First-principles data

Compound; Symmetry; System; Method; Remark; ¹⁷⁷Hf HFC principal value Aii (lowest in magnitude) [MHz]; Hafnium-177 hyperfine interaction tensor eigenvalue with the middle absolute value [MHz]; ¹⁷⁷Hf A-tensor eigenvalue of largest magnitude [MHz]
polar orthorhombic hafnium oxide; Pca21; nitrogen at the oxygen position (N_O), charge +2, spin 1/2, on the O site with 3 Hf at a mean 2.10 Å, about C1 symmetry, nucleus: Hf with 6 O at 2.05 to 2.20 Å and 1 N at 2.20 Å, 2.2 Å from the atom with the most spin; DFT-HSE06; "the electron may be partly the host's own; the isotropic part lacks core polarization"; -13.6; -13.7; -14.3